## Q³ α-cristobalite SiO2(101) surface (4.9 SiOH nm⁻²), band of the Hf-Cl stretch of Cl bonded to Hf (2 modes per cell) at the reacting site after the step O-HfCl3* + MeNH2 → O-HfCl2(NHMe)* + HCl (earlier: HfCl4 binds at O-H and loses Cl as HCl), 1.6 nm² cell
r2SCAN+rVV10 results
remark: such values missed their lab check in r2SCAN+rVV10; the product may have lower forms; less sure, as it couples to atoms that were held
intensity-weighted band center in the harmonic approximation: 360 cm^-1
vibrational wavenumber in the harmonic approximation with hydrogen exchanged for deuterium: 359 cm^-1